tetragonal YMnPdSi₂ (I4̄m2, No. 119), (100)-oriented surface, 4.0 Å film by r²SCAN -> electronic density of states near the Fermi level (within about 0.2 eV) 0.376 states/eV per atom, highest spin moment of any atom 3.999 μB
tetragonal ZrPt₇Ge₂ (I4/mmm, No. 139) by MACE-MPA-0 (machine-learned potential) -> elastic constant C44 65.26 GPa, Poisson's ratio (Hill) 0.362, longitudinal sound velocity vl (polycrystalline) 4.128 km s⁻¹, speed of sound (shear waves, polycrystal) 1.922 km s⁻¹, elastic Debye temperature θD 252.0 K
tetragonal YHf₄Ru₅ (P4/mmm, No. 123) by r2SCAN+SOC -> electronic density of states near the Fermi level (within about 0.2 eV) 0.213 states/eV per atom
tetragonal Y₃ScAg₂ (P4/mmm, No. 123), (101)-oriented surface, 10.2 Å film by r2SCAN+D3(BJ)-ATM -> surface formation energy 1.33 J m⁻²
HfWSi, (100) film, about 10 Å thick by r²SCAN -> work function φ 3.40 eV
TaRh6Pt5 (Cmmm), (010) surface, 11.6 Å film by r²SCAN -> avg. NN distance rNN 2.668 Å, geometric slab thickness excluding atomic radii 9.600 Å, minimum atomic pair distance r_min 2.628 Å
monoclinic NiRhCo₈Pt (Cm, No. 8) by r²SCAN -> electronic density of states near the Fermi level (within about 0.4 eV) 0.871 states/eV per atom, degree of spin polarisation around EF -70.81 %, highest spin moment of any atom 2.051 μB, mixing energy relative to Rh₂Co₈Pt and Ni₂Co₈Pt in the C2/m structure -1.027 meV per atom
cubic GdTi₁₅C₁₆ (Im3̄m, No. 229) by PBEsol -> lattice constant a 8.683 Å
Au3Al2 (Pnma), In substituting for Au (next to 6 Al and 4 Au), 1 in 24 by HSE06 -> electronic density of states near the Fermi level (within about 0.4 eV) 0.178 states/eV per atom
tetragonal LaRu₂GeSi (I4mm, No. 107), (100)-oriented surface, 6.3 Å film by PBEsol -> work function φ 4.14 eV
cubic nickel digermanide (Fm3̄m, No. 225), neutral Ge-on-Ni antisite defect (GeNi), 24-atom cell by AM05 -> electronic density of states near the Fermi level (within about 0.4 eV) 0.389 states/eV per atom
tetragonal SrCaO₂ (P4/mmm, No. 123), neutral O vacancy (VO) (next to 4 Ca and 2 Sr), 32-atom cell, from the pure elements by HSE06 (remark: doubtful: it includes the strain energy of another functional's geometry) -> defect formation energy 6.45 eV
InAlS3 (Cmc21) by r2SCAN+D3(BJ) -> calculated Eg (direct) 2.614 eV
tetragonal Mo₄Rh₅Zn (P4/mmm, No. 123), (110)-oriented surface, 5.8 Å film by HSEsol -> calculated band gap Eg 0.00 eV
cubic dicalcium nitride hydride (Fd3̄m, No. 227), (001)-oriented surface, 12.5 Å film by r²SCAN -> electron affinity χ 1.26 eV
tetragonal GdCuOSe (P4/nmm, No. 129), (100)-oriented surface, 7.8 Å film by HSE06 -> electron affinity χ 2.22 eV
Mo2SeTe3 (C2/m), sheet, 2 layers by HSE06 -> calculated Eg (direct) 1.493 eV
rhombohedral PtPdAgB (R3m, No. 160) by PBEsol -> electronic density of states near the Fermi level (within about 0.2 eV) 0.215 states/eV per atom, Fermi-surface average of vF 7.649 10⁵ m/s, Hill-averaged shear modulus GH 33.58 GPa, Hill Young's modulus EH 93.80 GPa, elastic constant C11 172.4 GPa, elastic constant C12 120.1 GPa
monoclinic La₂OsRhSi₄ (Pm, No. 6) by PBEsol -> electronic density of states near the Fermi level (within about 0.4 eV) 0.403 states/eV per atom
La3In2Ga2 (C2/m), (010) surface, 8.3 Å film by r²SCAN -> electronic density of states near the Fermi level (within about 0.2 eV) 0.832 states/eV per atom
HfZrRuRh (F-43m) by MACE-MPA-0 (machine-learned potential) -> Hill-averaged shear modulus GH 47.30 GPa, Hill Young's modulus EH 130.3 GPa, elastic constant C11 238.0 GPa, elastic constant C12 146.4 GPa, elastic constant C44 48.31 GPa, Poisson's ratio (Hill) 0.377
orthorhombic Al₅P₃Sb₂ (Imm2, No. 44), (100)-oriented surface, 4.1 Å film by LDA -> electron affinity χ 3.92 eV
monoclinic InGa₅Al₂As₈ (C2, No. 5) by HSE06 -> electron band mass 0.08 mₑ
Ca4Al6O13 (I-43m), Ag substituting for Ca, 1 in 8 by rSCAN -> net magnetic moment of the simulation cell (spin only) 1 μB, highest spin moment of any atom 0.384 μB